Calculated properties

According to r²SCAN, Ni2Pd3CoFe2 (space group R3m) has an a-axis length of 2.648 angstrom, a lattice constant c of 50.59 angstrom, a mass per unit volume of 9.845 g cm⁻³, a mean NN distance of 2.532 angstrom, a minimum first-shell distance around Pd of 2.616 angstrom and a longest Pd bond length in the first coordination shell of 2.843 angstrom.

At the r²SCAN level, PdPt4Fe (space group P4/mmm) (spins parallel) shows a near-Fermi-level density of states (DOS, window half-width ≈ 0.4 eV) of 1.052 states/eV per atom, a spin polarization near the Fermi level of -18.35 % and a largest on-site spin moment of 3.317 Bohr magnetons.